Computed values

La₅Y₃S₈ [#166], neutral Y_La (site 1 of 3), 32-atom cell, chemical potentials of the pure elements; r2SCAN meta-GGA; formation energy 0.16 eV
PbRu₂O₆ [#162]; MACE-MPA-0 (machine-learned potential); average volume per atom 14.3 Å^3/atom
Na3Ca3AlP4 [P63mc], neutral P-on-Al antisite, 44-atom cell, from the pure elements; r2SCAN meta-GGA; formation energy 2.80 eV
TiNbO₄ [#51]; MACE-MPA-0 (machine-learned potential); E_f -2.86 eV atom⁻¹